InAl2As3 (I-4m2), (100) surface, 6.1 Å film; PET-MAD-S 1.6 (machine-learned potential); surface energy σ 0.78 J/m2
rhombohedral VTiCN (R3m, rhombohedral), Sn atom occupying a Ti lattice site (Sn_{Ti}), 25% Sn; AM05; DOS within ~0.4 eV of E_F 0.486 states/eV per atom
SnSiGe2 (P3m1), (11-20) surface, 6.1 Å film, hydrogen-capped; optB88-vdW; ionization potential (IP) 5.18 eV
orthorhombic SnGeS2 (Pmc21, orthorhombic), nanosheet, 1 layer; HSE06@PBE; calculated lowest direct bandgap 2.308 eV
hexagonal manganese selenide (P63/mmc, hexagonal); LDA (remark: not the ground state); DOS within ~0.2 eV of E_F 0.930 states/eV per atom; average electron speed at the Fermi level 3.468 10⁵ m/s; spin polarisation near the Fermi level -18.58 %; maximum site-projected spin moment 3.371 μB
RuCoSi2 (P21); PET-OMat-S (machine-learned potential) (remark: without LO-TO splitting); maximum zone-center phonon frequency (no LO-TO splitting) 443 cm⁻¹
trigonal HfSeTe (P3m1, trigonal), nanosheet, 3 layers; r²SCAN; work function Φ 4.83 eV
TiWGe (P-62m), (10-10) surface, 6.1 Å film; PBEsol; mean nearest-neighbour distance 2.521 angstrom; geometric slab thickness excluding atomic radii 4.305 angstrom; minimum nearest-neighbour distance 2.465 angstrom
tetragonal Hf2PtNiGe2 (P-4m2, tetragonal), neutral Ni-on-Pt antisite (Ni_{Pt}), 24-atom cell; AM05; calculated largest spacing between adjacent energy levels near the Fermi level 0.266 eV; calculated HOMO-LUMO gap 0.266 eV
rhombohedral GaAlO3 (R3c, rhombohedral), (11-20) face, 9.8 Å film; r²SCAN; EA 4.54 eV
Zr2TiGeO8 (Pmmm), La substituting for Zr (site 1 of 2), 16.7% La; PBE; calculated largest spacing between adjacent energy levels near the Fermi level 1.739 eV; calculated HOMO-LUMO gap 0.000 eV
orthorhombic Ti3VMn4B4 (Amm2, orthorhombic); SevenNet-l3i5 (machine-learned potential); transverse wave speed c_T in a polycrystalline solid 4.397 km s⁻¹; elastic-constant Debye temperature T_D 679.6 K
orthorhombic SnSi2Ge3 (Imm2, orthorhombic), (0 1 0) face, 12.3 Å film, hydrogen-capped; HSE06@PBE; calculated band-gap energy 1.16 eV
In4S5Se (C2), neutral Se-on-S antisite (site 1 of 3), 40-atom cell, from the pure elements; PBE (remark: doubtful: it includes the strain energy of another functional's geometry); defect formation enthalpy ΔH_f 0.28 eV
orthorhombic Ti3MoCN (Imm2, orthorhombic), (0 1 0) face, 6.3 Å film; LDA; calculated band-gap energy 0.00 eV
orthorhombic Ge2SeTe (Pmc21, orthorhombic); LDA (remark: doubtful: it includes the strain energy of another functional's geometry); formation energy -0.08 eV/atom